Simulation summary

Compound, System, Functional, Remark, "⟨ICOHP⟩ of F–Al bonds, added F bound to 1 Al [eV]", ICOBI-derived mean bond order of F–Al bonds formed by added F having 1 Al in the first coordination shell
AlN(0001) after 4.0 HF per nm² adsorb on a surface having three Al–OH and one Al–H2O per four top-layer Al atoms, "periodic surface cell, 1.00 nm² in area", r2SCAN+rVV10, "a rebuilt layer, which a real surface needn't reach; from a provisional projection; the polar slab has an unscreened field; the starting surface has a lower form", -7.20, 0.58